First-principles data

Within r²SCAN+rVV10, a surface O atom (bonded to 2 Hf, and to N of the adsorbate; accepting an H bond from O; 0.2 Å below the adsorbate-free surface's top heavy atom) beside reacted NF3 (split into NO (with O from the slab, on O) and 3 × F (on Hf)) on hydroxylated (001) surface of monoclinic HfO2 with 7.6 bridging OH groups per nm² (adsorbate coverage of 0.95 per nm²) (remark: other products may be lower) is found to have an O-Hf bond length (min) of 2.20 angstrom, a longest O-Hf bond distance of 2.21 angstrom, a surface–adsorbate O–N bond length of 1.56 angstrom and a hydrogen-bond distance to the H of the donor O–H group of 1.72 angstrom.